α-cristobalite SiO$_2$(101) with single silanols (one OH per surface Si) at 4.9 per nm², reaction O-Hf(NEt2)3* + H → O-Hf(NEt2)2* + HNEt2 (ligand's removal by a hydrogen atom; following O-H* + Hf(NEt2)4 → O-Hf(NEt2)3* + HNEt2; the grafted Hf is bonded to one O and one OH of the surface), A = 1.63 nm² per surface cell / ωB97M-V//r²SCAN+rVV10 (remark: not checked against measurements; a lower path may exist) / transition-state energy relative to the separated reactants: 0.47 eV / backward barrier from the adsorbed products: 0.94 eV / energetic span of the reaction path, desorption included (largest rise from any state to a later one): 0.69 eV
monoclinic gallium(III) oxide, V$_{Ga}$–N$_{O}$ complex, Ga site: 4-fold O coordination, mean distance 1.84 Å, O site: 3-fold Ga coordination, mean distance 1.87 Å, net moment 1 μB (q = -1) and 0 μB (q = -2), metastable geometry for q = -2 / r2SCAN (remark: one charge is never the lowest (negative U); a lower electronic state was found; such barriers missed their lab check, and real ones can be far lower) / classical electron-capture energy barrier from the crossing of the configuration-coordinate curves, initial charge -1: 0.40 eV / ΔE$_b$ for e⁻ capture (Marcus), initial charge state -1: 0.34 eV
hydroxylated monoclinic ZrO$_2$(-111) surface (4.5 bridging OH/nm²), surface O atom (bonded to 3 Zr, and to Zr of the adsorbate; 0.9 Å below the adsorbate-free surface's top heavy atom) beside the adsorbed product of the step O-Zr(C5H5)(NMe2)2* → O-Zr(C5H5)(NMeCH2)* + HNMe2 (earlier: ZrCp(NMe2)3 binds at O-H and loses NMe2 as HNMe2), θ = 0.75 nm⁻² / r²SCAN on r²SCAN+rVV10 geometries (remark: the product may have lower forms) / Bader charge on O in the ground state: -1.36 e / final-state Bader charge of O, including the core-hole charge: -0.85 e
reaction Cu(P(CH3)3)(acac)* → Cu(P(CH3)3)* + acac* on Al-terminated θ-CuAl2(001) precovered with 2.7 CH3CH(CH2)CH3 per nm², 1.83 nm² cell, acac: acetylacetonate / rev-vdW-DF2 (remark: this method missed its lab check on clean surfaces' barriers; the surface itself rearranges; a bond is so stretched that an adsorbate may be little more than its pieces; the layer rearranges into a higher form than its reference, and a lower one may exist; an adsorbed state may be short-lived; it may split as it lands; the search may have missed a lower arrangement of the layer; no saddle, as the path falls straight to the products) / barrier along the proposed path, relative to the adsorbed reactant: 0.00 eV